Simulation summary

PBE gives the GaAlN2(11-20) surface (P3m1, #156) (4.8 Å slab) an average nearest-neighbor distance ⟨d_NN⟩ of 1.853 Å, a height difference between the highest and lowest nuclei in the film of 3.273 Å and a minimum nearest-neighbour distance of 1.807 Å.

LDA predicts that Ge substituting for Bi (site 3 of 4) in Bi4Se3Te3 (Cm) (1 in 12) (remark: doubtful: the moment doesn't fit the electron count, so bands are partly filled on this k-mesh) has a total magnetic moment per cell of 0.526 μB and a largest local spin magnetic moment μ_spin of 0.079 μB.

vdW-DF-cx predicts that Bi substituting for Nb in NbCrN (P4/nmm) (25% Bi) has a DOS within ~0.4 eV of E_F of 0.513 states/eV per atom.

PBE gives the SiO2(010) surface (Pna2_1, #33) (7.1 Å slab) an ionisation energy of 8.0 eV. In the lab, SiO2 (amorphous) shows an ionisation energy of 9.4 eV.

PBEsol gives Al substituting for Cd (site 1 of 3) in Cd3HgSe4 (P3m1, #156) (1/12 substitution) a lattice parameter a of 4.320 Å, a c of 14.05 Å, a mean dopant–neighbour distance over the 4 closest atoms of 2.455 Å and a per-atom volume change ΔV/V_0 of -0.271 %.

PBE gives a sheet of SbGaSe2Te (R3m) (1 layer) (remark: doubtful) an ionisation energy of 4.4 eV.

PBEsol predicts that GaP has a calculated bandgap of 1.5 eV. Experimentally, it has a band gap of 2.26 eV (approximate).

PBE gives a slab cut parallel to the (001) plane of PbSe (about 9 Å thick, with barium in place of the outermost lead) a calculated E_g^dir of 1.309 eV.

HSE06@PBE predicts that Al2O3 (R-3, #148) has a calculated E_g^dir of 7.775 eV. Experimentally, Al2O3 (α (sapphire), R-3c) has a band gap of 8.8 eV.

PBE+D3(BJ) gives a free-standing 2D crystal of ε-InSe (P-6m2, #187) (layer number N = 1) an ionisation energy of 6.0 eV.

PBE gives Cd4SSeTe2 (R3m, #160) a lattice parameter a of 4.487 Å and a c of 43.98 Å.

HSE06 predicts that a sheet of Ge2CrMoTe6 has a calculated bandgap of 0.9 eV.

RPBE predicts that the (11-20) surface of CuInSSe (R3m) (4.0 Å film) has an EA of 3.6 eV.

LDA predicts that Ir2PdNi3Si3 (Amm2, #38) (remark: doubtful: it includes the strain energy of another functional's geometry) has an excess enthalpy over a mechanical mixture of P-62m PdNiSi and P-62m IrNiSi of -2.422 meV/atom.

PBEsol gives the InGaSb2(010) surface (Cm, #8) (8.6 Å slab) a surface energy of 0.5 J/m^2.

PET-OMat-S (machine-learned potential) gives the (100) surface of β-GaAlO3 (C2/m) (11.8 Å film) a surface energy of 0.6 J/m^2.

PBEsol gives a neutral Ti vacancy in TiAl (P-6m2) (36-atom cell) a DOS within ~0.4 eV of E_F of 1.034 states/eV per atom.

optB88-vdW predicts that the B1 MnO(001) surface (6.5 Å slab) (remark: not the ground state) has an E_vac − E_F of 3.1 eV.

HSE06 predicts that the ZrTiO4(001) surface (P2/c, #13) (7.6 Å slab) has an ionisation energy of 7.1 eV.

LDA gives the BAl2As2Sb(100) surface (Imm2, #44) (7.8 Å slab) (remark: doubtful: it includes the strain energy of another functional's geometry) a surface energy of 0.9 J/m^2.

LDA predicts that the ZrSiC2(10-10) surface (P6_3mc, #186) (5.7 Å slab) (remark: doubtful: it includes the strain energy of another functional's geometry) has a surface energy of 1.6 J/m^2.

PBE predicts that a neutral O interstitial in HfMoAs2 (Imm2) (36-atom cell) has a DOS within ~0.4 eV of E_F of 0.279 states/eV per atom.

r2SCAN gives the 2H-ZnSe(11-20) surface (8.1 Å slab) an ionisation energy of 6.1 eV. As measured, ZnSe (F-43m) has an ionisation energy of 6.82 eV (vacuum-cleaved surface).

PBE predicts that Na4SiGeSO5 (Cm) has an average O nearest-neighbor distance of 1.682 Å and an average S nearest-neighbor distance of 2.212 Å.